Computed values

| crystal | symmetry | method | result |
|---|---|---|---|
| NiAuO$_{2}$ | P6$_{3}$/mmc | r2SCAN+U | ρλ figure of merit along the worst transport axis 13.9 ×10⁻¹⁶ Ω m²; degree of transport spin polarisation 65 % |
| Zr$_{4}$PdPt$_{3}$ | Pm | r2SCAN | ε$_{2}$ at 3 eV excluding the intraband (Drude) term 11; ε$_{2}$ at 5 eV excluding the intraband (Drude) term 11 |
| CsF$_{3}$ (caesium trifluoride) | R$\bar{3}$m | r2SCAN | E$_{form}$ -1.58 eV per atom |
| HoHg3 | P63/mmc | r2SCAN | Hg–Hg nearest-neighbor distance 3.11 Å; NN Ho–Hg separation 3.11 Å |
| Hf5Sn3S | P63/mcm | r2SCAN | orbital-resolved DOS at E$_{F}$ for Hf 5d (eV⁻¹ per Hf atom) 0.59; orbital-resolved DOS at E$_{F}$ for Sn 5s (eV⁻¹ per Sn atom) 0.004; orbital-resolved DOS at E$_{F}$ for Sn 5p (eV⁻¹ per Sn atom) 0.069; orbital-resolved DOS at E$_{F}$ for S 3p (eV⁻¹ per S atom) 0.055 |
| NiCu$_{14}$Sn | Amm2 | r2SCAN | atomic volume 12.0 Å^3/atom |
| Ba$_{6}$Au$_{3}$Ga | P2$_{1}$/m | r2SCAN | E$_{form}$ -0.54 eV per atom |
| Nb2Te6I | P21/c | r2SCAN+rVV10 | number of electrons in occupied 5p states per I atom 5.3; normalized first moment of the occupied I 5p projected density of states about the VBM -2.53 eV |